Fe2NiPd3Pt2 [Amm2], uniaxially strained by -1.5% along [010] by EAM (force field) -> energy relative to the unstrained cell 1.526 meV/atom, uniaxial stress, positive in tension -2.465 GPa
C2H3P [Cmc2_1] by PBEsol+D3(BJ) -> lowest optical phonon at the zone centre (negative if imaginary) 80.91 cm⁻¹
ordered PbSe0.8Te0.2 [R3m] by PET-MAD-S 1.6 (machine-learned potential) -> volume 40.4 Å³ per atom
K2PRb [P4/mmm], P4/mmm configuration, 33% heteroatomic pairs by PBEsol -> density of states within about 0.4 eV of the Fermi level 0.677 states/eV per atom, energy relative to the Fm-3m order 244.0 meV/atom
HfN3NbTa [P3m1] by PBEsol -> formation energy -1.43 eV per atom
AgAsF4 [Pmn2_1] by HSE06@PBE -> calculated band gap 4.05 eV
Fe3Ni2 [P-3m1], on the lattice of Al3Ni2 by optB88-vdW+SOC -> net magnetic moment 1.94 μB per atom [measured: unstrained Fe0.6Ni0.4 (alloy, Fm-3m): saturation moment per atom 1.82 μB]
Ca2N2S [C2/c] by r2SCAN -> formation energy -1.30 eV per atom
Mg2MnN3 [P-1] by r2SCAN -> largest spin moment on one atom 1.404 μB
Ta11W [Cmmm] by BEEF-vdW -> density of states within about 0.4 eV of the Fermi level 1.234 states/eV per atom
BiBrPo [P3m1], uniaxially strained by +3% along [11-20] by rev-vdW-DF2 -> median energy of the optical transitions 2.758 eV
K4ThS4 [C2/m] by mBEEF (remark: doubtful: it includes the strain energy of another functional's geometry) -> formation energy -1.64 eV per atom